Computed values

With r2SCAN-D4//ωB97X-D3(BJ), we obtain for the gas-phase dissociative electron attachment e⁻ + SnMe2(CF3) → SnMe2 + CF3⁻ (remark: not checked against measurements) a thermochemical threshold at 0 K of 0.18 eV.
With ωB97M-V//ωB97X-D3(BJ), we obtain for the gas-phase dissociative ionization e⁻ + Zn(OH)(hfac) → Zn(OH) + hfac⁺ (rearranged) + 2 e⁻ (hfac: hexafluoroacetylacetonato) (remark: not checked against measurements) a thermochemical threshold at 0 K of 14.25 eV.